DFT results

formula; case; method; remark; result
loss of H⁺ from [Pb(C₂HO₄)(H₂O)₂]⁺ to give [Pb(C₂O₄)(H₂O)₂] in water; ligand, in any protonation state: oxalate; ωB97M-V/C-PCM//B3LYP-D4 with no outer waters and a literature proton hydration energy; the same calculation in ωB97M-V/SMD missed its lab check; acid dissociation exponent at 25 °C -4.0
[Mn(C₂H₃O₂)(H₂O)₄]⁺ + H₂O ⇌ [Mn(C₂H₃O₂)(OH)(H₂O)₄] + H⁺ (aq); ligand, in any protonation state: acetate; ωB97M-V/SMD//B3LYP-D4 with 12 explicit outer waters; "this method missed its lab check; the method's mean absolute error on like measurements is 1.6 log units; a structure keeps a stray imaginary mode"; "acid dissociation exponent at 25 °C 7.4; standard Gibbs free energy of reaction at 25 °C 42.3 kJ/mol"